DFT results

gas-phase protolysis Ti(CH3CH(CH3)O)4 + HI → Ti(CH3CH(CH3)O)3I + CH3CH(CH3)OH
functional: ωB97X-D3(BJ)
ΔS‡ (298 K, 1 bar, singlet path, vs. separated reactants): -152.9 J/(mol K)
ZPE(TS) − ΣZPE(isolated reactants) for the singlet path: 3.4 kJ/mol